Computed values

With r2SCAN+D3(BJ), we obtain for the neutral point defect Sn_Ti in ZrTi2SnSe8 in No. 12 (36-atom host supercell) an average nearest-neighbor outward relaxation at the defect site of 0.118 Å and a maximum host-atom displacement Δr_max of 0.151 Å.

Calculations on the neutral point defect Va_C in Si4C in No. 5 (40-atom host supercell) with r2SCAN yield an average nearest-neighbor outward relaxation at the defect site of -0.075 Å and a maximum host-atom displacement Δr_max of 0.390 Å.

With r2SCAN, we obtain for the neutral point defect Va_Ta in Ta3Ni in No. 223 (32-atom host supercell) an average nearest-neighbor outward relaxation at the defect site of -0.009 Å and a maximum host-atom displacement Δr_max of 0.183 Å.

Calculations on a neutral Zr vacancy (next to 6 Bi, 1 Hf and 3 Zr) in HfZr3Bi4 in Pmmn (32-atom cell) with r2SCAN yield an average nearest-neighbor outward relaxation at the defect site of -0.037 Å and a maximum host-atom displacement Δr_max of 0.211 Å.

Calculations on a neutral Sb vacancy (site 1 of 2) in Sr2Sb2O7 in Imma (44-atom cell) with HSE06 yield an average nearest-neighbor outward relaxation at the defect site of 0.209 Å and a maximum host-atom displacement Δr_max of 0.257 Å.

Calculations on the neutral point defect Va_S (site 2 of 2) in Y8C3NS4 in No. 166 (32-atom host supercell) with r2SCAN yield an average nearest-neighbor outward relaxation at the defect site of -0.007 Å and a maximum host-atom displacement Δr_max of 0.039 Å.

Calculations on the neutral point defect Va_Ta (next to 5 Si, 6 Ta and 4 V) in Ta5V5Si6 in No. 38 (32-atom host supercell) with r2SCAN yield an average nearest-neighbor outward relaxation at the defect site of -0.020 Å and a maximum host-atom displacement Δr_max of 0.227 Å.

With r2SCAN, we obtain for a neutral W-on-Nb antisite (site 2 of 4) in Nb4W3 in P1 (35-atom cell) an average nearest-neighbor outward relaxation at the defect site of -0.015 Å and a maximum host-atom displacement Δr_max of 0.025 Å.

With r2SCAN, we obtain for the neutral point defect Va_Na (6-fold site) in Na16Ba6N in No. 229 (46-atom host supercell) an average nearest-neighbor outward relaxation at the defect site of -0.157 Å and a maximum host-atom displacement Δr_max of 0.165 Å.

With r2SCAN, we obtain for the neutral point defect Va_Ge in ordered Si1.5Ge0.5C in No. 115 (48-atom host supercell) an average nearest-neighbor outward relaxation at the defect site of -0.267 Å and a maximum host-atom displacement Δr_max of 0.356 Å.

With HSE06, we obtain for the neutral point defect Va_Te (site 4 of 4) in CdZn6Se3Te4 in No. 160 (42-atom host supercell) an average nearest-neighbor outward relaxation at the defect site of -0.158 Å and a maximum host-atom displacement Δr_max of 0.876 Å.

Calculations on the neutral point defect Va_C (site 3 of 3) in Ti5Nb3C4 in No. 8 (24-atom host supercell) with r2SCAN yield an average nearest-neighbor outward relaxation at the defect site of 0.035 Å and a maximum host-atom displacement Δr_max of 0.103 Å.

With r2SCAN, we obtain for a neutral Nb vacancy in TiNbGa6 in P4/mmm (32-atom cell) an average nearest-neighbor outward relaxation at the defect site of -0.034 Å and a maximum host-atom displacement Δr_max of 0.156 Å.

Calculations on the neutral point defect Va_Nb (site 2 of 4) in TaNb4TiC3 in No. 8 (36-atom host supercell) with r2SCAN yield an average nearest-neighbor outward relaxation at the defect site of 0.051 Å and a maximum host-atom displacement Δr_max of 0.086 Å.

Calculations on the neutral point defect Va_Ba in BaLaNO in No. 26 (32-atom host supercell) with HSE06 yield an average nearest-neighbor outward relaxation at the defect site of 0.211 Å and a maximum host-atom displacement Δr_max of 0.425 Å.

With r2SCAN+D3(BJ), we obtain for the neutral point defect Va_Sb (site 3 of 6) in Sb6Se2Te7 in No. 8 (45-atom host supercell) an average nearest-neighbor outward relaxation at the defect site of 0.068 Å and a maximum host-atom displacement Δr_max of 0.509 Å.

With r2SCAN, we obtain for a neutral Pt vacancy (site 1 of 3) in Sr2Pt4PdGa3 in P-4m2 (30-atom cell) an average nearest-neighbor outward relaxation at the defect site of -0.139 Å and a maximum host-atom displacement Δr_max of 0.316 Å.

With r2SCAN, we obtain for the neutral point defect Va_La in LaOH in No. 166 (24-atom host supercell) an average nearest-neighbor outward relaxation at the defect site of 0.593 Å and a maximum host-atom displacement Δr_max of 1.187 Å.

Calculations on the neutral point defect Va_Ir in Sr2CaIr in No. 62 (32-atom host supercell) with r2SCAN yield an average nearest-neighbor outward relaxation at the defect site of 0.140 Å and a maximum host-atom displacement Δr_max of 0.216 Å.

Calculations on the neutral point defect Sn_Au (6-fold site) in Au7GaSn2Sb2 in No. 139 (24-atom host supercell) with r2SCAN yield an average nearest-neighbor outward relaxation at the defect site of 0.121 Å and a maximum host-atom displacement Δr_max of 0.785 Å.

With r2SCAN, we obtain for the neutral point defect Cu_Ca in Ca2Pt3Cu in No. 166 (24-atom host supercell) an average nearest-neighbor outward relaxation at the defect site of -0.055 Å and a maximum host-atom displacement Δr_max of 0.263 Å.

Calculations on the neutral point defect Va_Ti (next to 2 C and 4 N) in HfTi3C2N2 in No. 123 (32-atom host supercell) with r2SCAN yield an average nearest-neighbor outward relaxation at the defect site of 0.122 Å and a maximum host-atom displacement Δr_max of 0.129 Å.

With r2SCAN, we obtain for the neutral point defect Va_As (site 5 of 5) in ordered In0.8Ga0.2As in No. 8 (30-atom host supercell) an average nearest-neighbor outward relaxation at the defect site of -0.296 Å and a maximum host-atom displacement Δr_max of 0.409 Å.

With r2SCAN, we obtain for the neutral point defect Sr_Ca in SrCaAuSi3 in No. 69 (24-atom host supercell) an average nearest-neighbor outward relaxation at the defect site of 0.027 Å and a maximum host-atom displacement Δr_max of 0.042 Å.